{"compound": "the reaction Mo(PhEt)2(g) + 16 H2O(g) → Mo(s) + 16 CO(g) + 26 H2(g)", "system": "PhEt: ethylbenzene", "method": "ωB97M-V with measured sublimation enthalpies", "remark": "this method missed its lab check", "ΔH_298K for the reaction [eV]": 19.91}
{"compound": "reaction RuOF4(g) + 3 CO(g) → Ru(s) + 2 CF2O(g) + CO2(g)", "method": "CCSD(T) with measured sublimation enthalpies", "ΔH_298K for the reaction [eV]": -5.69}